Formula	Symmetry	System	Functional	Remark	Result
gaseous Ta(SH)2⁺	-	singlet, rearranged, cation of: bis(sulfanyl)tantalum	ωB97X-D3(BJ)	-	zero-point energy 0.502 eV; lowest harmonic wavenumber 157 cm-1; highest harmonic wavenumber 2638 cm-1
missing O atom with F added, near the boundary of amorphous Al₂O₃ on amorphous InGaZnO₄	-	1.2 Å deep in a-Al₂O₃, measured from interface 1	DFT-HSE06	one site in one model; includes a wider rearrangement of the stack; not checked against measurements	binding energy (positive if bound) relative to a free F atom (charge +1 before and after) 6.03 eV
gaseous IrS2	-	name: iridium disulfide	PBE0-D3(BJ)//ωB97X-D3(BJ)	not checked against measurements; a ground state's spin is unsure	adiabatic ionization energy (the cation is rearranged) 8.85 eV
beta-Ga₂O₃ (C2/m) containing 3.2×10²¹ tantalum atoms per cubic centimeter in place of 8.33% of its gallium atoms	-	periodic neutral impurity centers, 6 O in the first coordination shell, pristine r2SCAN lattice vectors, non-SOC calculation	DFT-r2SCAN	not checked against measurements; the band is ill-defined, so it's taken as rigid; dopant states pin the Fermi level, so the carrier count is an estimate	Fermi level above the conduction band edge 1.567 eV
methylated a-SiO₂ (SiOCH model) with 2.8 Si-CH₃ and 1.4 OH per nm²	-	reaction OH* + BuSH → SBu* + H2O (BuSH = butanethiol), 10 Pa gas pressure, 1.45 nm² cell	transition-state theory on r2SCAN+rVV10	this method missed its lab check on sticking probabilities; one patch of a glass that a learned potential made; the slab may have a lower form; with estimated vibrations	log10 of the net rate per site in s⁻¹, ignoring competing reactions (150 °C) -12.8; log10 of the net rate per site in s⁻¹, ignoring competing reactions (250 °C) -10.6; log10 of the net rate per site in s⁻¹, ignoring competing reactions (350 °C) -9.1; log10 of the net rate per site in s⁻¹, ignoring competing reactions (450 °C) -8.0
Ni-Al compound Ni₂Al₃	P-3m1	Cu interstitial	DFT-PBEsol	not checked against measurements	formation energy relative to that of Cu's most stable site (extreme Ni-rich limit, where a native defect costs no energy) 0.00 eV; formation energy relative to that of Cu's most stable site (extreme Al-rich limit, where a native defect costs no energy) 0.78 eV; formation energy relative to that of Cu's most stable site (chemical potentials midway between their two extremes) 0.32 eV
dissociative attachment of a free electron to an isolated SnO molecule producing Sn and O⁻	-	-	CCSD(T)//ωB97X-D3(BJ)	not checked against measurements; an atom's spin-orbit lowering may be too small	thermochemical threshold energy at 0 K 4.09 eV
cluster of 6 W atoms on W(110)	-	lowest in energy among the flat-lying isomers	r2SCAN+rVV10	-	shortest W-W distance within the cluster 2.55 Å; shortest distance to a surface W atom 2.53 Å; net Bader charge on the cluster -0.70 e; net Hirshfeld spin moment on the cluster 1.0 μB; adhesion energy against the free cluster frozen in this shape (positive if bound) 26.42 eV
rhombohedral barium titanate	-	As interstitial	DD-RSH-CAM	-	distance from the As atom to its nearest neighbour, O (charge +5) 1.71 Å; distance from the As atom to its nearest neighbour, O (charge +3) 1.73 Å; distance from the As atom to its nearest neighbour, O (charge +1) 1.82 Å; distance from the As atom to its nearest neighbour, O (charge -1) 1.75 Å
bare GaN(10-10)	-	-	r2SCAN+rVV10	a thin slab's edges, which may be those of its other face	valence band maximum relative to the vacuum level -5.85 eV; conduction band minimum relative to the vacuum level -3.89 eV
Si on Ga's site in free-standing monolayer GaSe	-	-	r2SCAN+rVV10	not checked against measurements	formation energy when neutral (from diamond-structure Si and solid Ga) 2.12 eV
interstitial H in a non-crystalline In-Ga-Zn mixed oxide (In:Ga:Zn = 3:2:1 by moles of metal)	-	-	HSE06 (relaxed in HSE06)	a learned potential made the glass; not checked against measurements; in r2SCAN it would probably ionise first at some sites	standard deviation over sites of the lowest single-hop barrier (charge -1, H moves among the metals) 0.39 eV
H-terminated Ge(100)-(2×1) (one H per dimer atom)	-	band of the Ge-H stretch of GeH bonded to three Ge (3 modes per cell) at the reacting site before the step Ge-H* + MoO2Cl2 → Ge-MoO2Cl* + HCl, lateral cell size 1.3 nm²	DFT-PBEsol	not checked against measurements; rough, from few k-points	infrared intensity (per cell, summed over both in-plane directions) 110 km/mol
Ca-doped SrTiO₃ perovskite (1 Ca replacing Sr per 8 f.u.)	-	space group P-4m2, zero stress, pseudocubic axes with a ≤ b ≤ c	DFT (LDA)	not checked against measurements	lattice constant a 3.833 Å; lattice constant b 3.833 Å; lattice constant c 3.865 Å; volume per formula unit 56.80 Å³; mean bond angle at the anions that join octahedra 167.4 degrees
Al₂O₃(0001) (α phase, clean surface)	-	C atom (in C4H10AlO; bonded to 3 H and C; one of 2 alike) of reacted AlMe2(OiPr) (split into C4H10AlO (on Al and O) and CH3 (on Al)), adsorbed at a surface density of 0.73 × 10¹⁴ per cm²	PBEsol ΔSCF on r2SCAN+rVV10 geometries	not checked against measurements; other products may be lower	core-level C 1s binding-energy shift (relative to C bonded to 3 H and C in gaseous AlMe2(OiPr)) -0.24 eV
an isolated pair of neutral Si and Cl atoms	-	lowest electronic state found, spin-unrestricted	scalar-relativistic r2SCAN	-	net number of unpaired spins (0.4 Å apart) 3; net number of unpaired spins (0.45 Å apart) 3; net number of unpaired spins (0.5 Å apart) 3; net number of unpaired spins (0.6 Å apart) 1; net number of unpaired spins (0.7 Å apart) 1; net number of unpaired spins (0.8 Å apart) 1
clean GaN(10-10)	-	reaction NH3(g) → NH2* + H* (dissociative adsorption; NH2 goes to the Al atom and H to the N atom) at two bonded surface atoms (bare Al and bare N), 1.32 nm² cell	RPBE//r2SCAN+rVV10	r2SCAN+rVV10 missed its lab check on barriers	activation barrier (from the adsorbed state) 0.76 eV; transition-state energy (relative to the separated reactants) -0.65 eV
substitutional N at the O site in a-InGaZnO with In:Ga:Zn = 1:1:2	-	at the oxygen position bound to zinc at 1.96, 1.97 and 2.12 Å and to indium at 2.17 Å before defect formation	HISS	a learned potential made the glass; not checked against measurements, and a related check on crystals missed; one site in one model	transition level below conduction band (+1/-1) 1.70 eV; transition level above valence band (+1/-1) 1.62 eV
reaction SiH* → H* + Si* on Si-terminated hexagonal MoSi2(10-11)	-	-	harmonic transition-state theory on rev-vdW-DF2	this method missed its lab check on barriers	log10 of the forward rate constant in s⁻¹ (200 °C) 7.2; log10 of the forward rate constant in s⁻¹ (300 °C) 8.2; log10 of the forward rate constant in s⁻¹ (400 °C) 9.0; log10 of the backward rate constant in s⁻¹ (300 °C, per site at unit coverages) 6.8
aqueous Si-O scission with OH⁻ as the etching species (Si(OH)₂F-OSi(OH)₃ cluster for SiO₂)	-	associative pathway, 2 additional explicit waters, etchant concentration 1 mol/L	LC-ωPBE-D3(BJ)/SMD//B3LYP-D4	this method missed its lab check	Gibbs energy barrier at 25 °C (largest rise from the reactants or any minimum reached first) 44.1 kJ/mol; log10 of the Eyring rate per bond in s⁻¹ (25 °C, 1 mol/L of etchant) 5.1
oxygen interstitial (O_i) in amorphous In-Zn oxide with In:Zn = 1:3	-	at a site where it rests at charge 0 as a peroxide ion, with O bonded to Zn at 1.98 Å, In at 2.18 Å, and O bonded to Zn at 1.94 Å, Zn at 2.08 Å, In at 2.27 Å, Fermi level at the conduction band minimum, against ½O2	HISS	a learned potential made the glass; not checked against measurements, and a related check on crystals missed; one site in one model	formation energy (charge -2) -1.38 eV
SiH₄ adsorbed on the Ir(111) surface with 1.9 preadsorbed acetylacetonate ligands per nm²	-	1.61 nm² cell, acac: acetylacetonate	r2SCAN+rVV10//rev-vdW-DF2	the same calculation in rev-vdW-DF2 missed its lab check on clean surfaces; an adsorbed state may be short-lived; it may split as it lands	adsorption energy (negative if bound) -0.22 eV
wurtzite Al0.83Sc0.17N with O on 6.25% of the anion sites and compensating vacancies on 2.08% of the cation sites	-	stress-free, one quasi-random Al39Sc8N45O3 cell, single domain	DFT-r2SCAN	not checked against measurements	piezoelectric constant e33 2.19 C/m²; piezoelectric constant e31 -0.65 C/m²; piezoelectric constant e15 -0.26 C/m²; piezoelectric constant e31,f of a clamped film -1.63 C/m²
perovskite SrTiO3 with 4 La for Sr and 4 Al for Ti in 8 formula units	-	one quasi-random cell, stress-free, space group Cc, pseudocubic axes a ≤ b ≤ c, single domain at 0 K and fixed strain	r2SCAN+rVV10 with PBEsol's Born charges and ε∞	this method missed its lab check; omits the quantum motion that keeps real SrTiO3 non-polar	mean static permittivity 42.9; static permittivity along a 43.2; static permittivity along b 42.7; static permittivity along c 42.7
reduced-density amorphous InGaZnO₄ (ρ = 5.53 g cm⁻³)	-	O atom (bonded to 1 Ga and 2 Zn; to 2 Ga and 1 Zn without the defect; 1.65 Å from the defect) at an O vacancy (charge +2; the missing O was bonded to 1 In, 1 Ga and 1 Zn; nearest metals Ga at 1.8 Å, Zn at 1.8 Å, In at 2.2 Å, Zn at 2.8 Å and Zn at 3.3 Å)	DFT-r2SCAN	not checked against measurements; a learned potential made the glass; without the cell's charged background, about 0.2 eV higher per unit of positive charge; with the core hole its sign may differ	initial-state O 1s binding-energy shift (relative to its element's mean in the defect-free film) 0.04 eV; initial-state O 1s binding-energy shift (relative to the same atom without the defect) -0.09 eV
thermal ALD of Rh on Rh(111) from [RhCl(CO)2]2, then chd	-	doses: 10 Pa for 2 s then 100 Pa for 10 s, with 5 s purges, chd: 1,3-cyclohexadiene	a mean-field microkinetic model on optB88-vdW//rev-vdW-DF2 (worse than guessing on published processes)	this model missed its lab check; the model has no sink for the precursor's carbon, so any that stays limits growth; no growth of Rh, with solid C favoured; that may be false, as this functional puts deposition too far uphill; a gap in growth may be false, as a full layer can jam in the model	net Rh growth per cycle (300 °C) 0.14 atoms/nm²; net Rh growth per cycle (400 °C) 0.00 atoms/nm²
wz-AlN with a cation-site Sb concentration of 8.33%	-	single-domain, fully relaxed Al₄₄Sb₄N₄₈ supercell, one special quasi-random structure	DFT-r2SCAN	not checked against measurements	piezoelectric constant e33 0.74 C/m²; piezoelectric constant e31 -0.49 C/m²; piezoelectric constant e15 -0.09 C/m²; piezoelectric constant e31,f of a clamped film -0.70 C/m²
SiMe3Cl adsorbed on amorphous HfO2 with 6.7 OH per nm²	-	adsorbed as the whole molecule, 0.84 per square nanometre	r2SCAN+rVV10	not checked against measurements; one small patch, and a learned potential made the glass	adsorption energy (negative if bound) -0.86 eV
aqueous [Co(OH)(H2O)5]⁺	-	octahedral, quartet	ωB97M-V/SMD//B3LYP-D4 with no outer waters	-	Wiberg bond order from Co to hydroxide 0.35; lowest Wiberg bond order from Co to water 0.13; highest Wiberg bond order from Co to water 0.14
aqueous HF + SiF₃(N(SiH₃)₂) reaction that gives SiF₄ + SiH₃(NHSiH₃)	-	1 M in pure H2O, no dissociation, no explicit solvent waters	PBE0-D3(BJ)/SMD//B3LYP-D4	checked against only a few measurements; the continuum hydrates HF too weakly	Gibbs energy of reaction at 25 °C -47.3 kJ/mol
inverse perovskite Ba₃PbO	-	r2SCAN-optimized geometry	DFT-PBEsol	without dispersion, so weakly bound layers or chains may lie too far apart; its Fermi surface is small, so slight doping could change this greatly; it has a gap, or nearly one, in some functional, so may be no metal	ballistic conductance per area (across the (001) plane) 0.0151 ×10¹⁵ S/m²; ballistic conductance per area (across the (110) plane) 0.0145 ×10¹⁵ S/m²; ballistic conductance per area (across the (111) plane) 0.0150 ×10¹⁵ S/m²
gallium aluminum nitride GaAl₇N₈	Cm	Ta incorporated on the Al sublattice, chemically ordered alloy, 4b site, 4 N neighbors, mean bond length 1.89 Å	DD-RSH-CAM	-	zero phonon line (hole capture at charge +1) 3.81 eV; relaxation energy (hole capture at charge +1) 0.84 eV; mean phonon energy (hole capture at charge +1) 87 meV; lower bound on the Huang Rhys factor (hole capture at charge +1) 9.6; classical barrier to nonradiative capture (hole capture at charge +1) 2.65 eV; emission peak if radiative (hole capture at charge +1) 2.98 eV